DFT results

oxygen vacancy point defect in non-crystalline Ga$_2$O$_3$, 180-atom sample no. 3, Fermi level at the conduction band minimum, against ½O2 by HSE06 (relaxed in HSE06) (remark: a learned potential made the glass; not checked against measurements) => E$_f$ + E$_m$ (lowest formation energy, long-range migration barrier), q = +2 5.12 eV
third intermediate in the aqueous cleavage of the Si-O bond of Si(OH)2F-OSi(OH)3 (a cluster model of SiO2) by water (helped by NH4⁺), 3 further explicit waters, etchant at 1 mol/L, associative path; at this point: adduct by ωB97M-V/SMD//B3LYP-D4 => Wiberg bond index of the Si–O bond to the leaving group 0.36, IAO charge on the central Si atom 1.93 e, partial charge on the leaving oxygen from intrinsic atomic orbital analysis -0.87 e
Hf(OiPr)4 adsorbed on bare β-Mo2N(001), coverage 0.69 per nm², intact by vdW-DF2 (remark: the surface is metastable, as it has a lower form) => length of the shortest adsorbate-to-surface O-Mo bond 2.23 Å
α-Al$_2$O$_3$, H interstitial ($\mathrm{H_{i}}$), charge +1, atom: Al with 6 O at 1.77 to 2.18 Å, 2.0 Å from the defect by HSE06 ΔSCF on r2SCAN geometries (remark: such values missed their lab check, which had only other elements) => E$_B$(Al 2p) − E$_B$(Al 2p, perfect crystal) 0.71 eV
C$_2$H$_6$* → 2 CH$_3$* on Ru(0001) by optB88-vdW//rev-vdW-DF2 (remark: the same calculation in rev-vdW-DF2 missed its lab check) => barrier height from the adsorbed reactant to the transition state 2.17 eV, transition-state energy relative to the gas-phase reactant 1.86 eV
Rb5Cd2Tl11 (Amm2), r2SCAN structure, axes a < c < b by HSE06 + Boltzmann transport with a constant mean free path (remark: the same calculation in r2SCAN missed its lab check; it may really have a gap in this method; may not be converged; so anisotropic that a polycrystal's value can lie far from the mean; numerically unsure, as it hardly conducts in one direction) => ordinary Hall effect (OHE) coefficient in a weak a-axis magnetic field at 295 K (negative for electrons) 98.8 ×10⁻¹⁰ m³/C, ordinary R$_H$ (B ∥ b, B → 0, 295 K) 53.4 ×10⁻¹⁰ m³/C, ordinary Hall resistivity per unit field ρ$_H$/B at 295 K for weak B along c (negative for electron-like conduction) 73.4 ×10⁻¹⁰ m³/C, low-field ordinary Hall constant at 295 K, averaged over field directions (positive if hole-like) 75.2 ×10⁻¹⁰ m³/C
8-formula-unit anatase TiO$_2$ cell containing 1 substitutional Lu_Ti and 1 interstitial H_i, lowest arrangement found, stress-free, space group Cm by GGA-PBEsol (remark: not checked against measurements) => lowest zone-center optical phonon frequency of the 25-atom cell without LO-TO splitting 51 cm^-1, frequency of the hardest optical Γ mode in the 25-atom cell with no LO-TO correction 3409 cm^-1
elementary step SiFI₃* + * → SiFI₂* + I* on TaSi₂(10-12) with Si termination by RPBE//rev-vdW-DF2 (remark: not checked against measurements; the surface itself rearranges) => surface reaction energy ΔE, each adsorbate in its own cell -1.06 eV
gaseous WO(NMe2)⁻, triplet, anion of: (dimethylamido)oxotungsten by B2GP-PLYP-D3(BJ)//ωB97X-D3(BJ) (remark: the singlet is spin-contaminated, so the true gap is probably about twice this; a ground state's spin is unsure) => singlet energy relative to the triplet (without ZPE) 0.25 eV
HF$_2$⁻-induced splitting of the Si–N bond of the water-solvated silicon nitride cluster Si(NHSiH$_3$)F$_2$-NHSiH$_3$, 3 further explicit waters, etchant at 1 mol/L, associative path by B3LYP-D4/C-PCM (remark: this method missed its lab check; ωB97M-V's Si-N barriers are far below those from measured etch rates) => rise in G at 25 °C evaluated between the same two points as the ωB97M-V barrier 34.8 kJ mol⁻¹
fluorine interstitial (F_i) in a-In-Ga-Zn-O with In:Ga:Zn = 1:4:1, at a site where it rests at charge -1 as a fluoride ion, with F bonded to Ga at 1.84 Å, Zn at 2.44 Å, Fermi level at the conduction band minimum, against ½F2 by DD-PBE0 (remark: a learned potential made the glass; not checked against measurements; one site in one model) => defect formation energy E^f[X^q] for q = -1 -4.49 eV
gaseous Sb(OH)⁺, doublet, cation of: hydroxoantimony by ωB97X-D3(BJ) => E$_{ZPE}$ 0.328 eV